Crystal; Space group; Theory; Result
intermetallic HfPdCuIn; F-43m; r2SCAN meta-GGA; "cell parameter a 6.457 angstrom; density ρ 11.43 g/cm^3; average nearest-neighbor distance 2.796 angstrom; minimum first-shell distance around In 2.796 angstrom; first-shell In bond distance (max.) 2.796 angstrom"
ordered Hf0.75Ti0.25N; Pmmm; r2SCAN meta-GGA; "cell parameter a 3.165 angstrom; lattice parameter b 4.466 angstrom; c 6.311 angstrom; density ρ 11.90 g/cm^3; average nearest-neighbor distance 2.217 angstrom"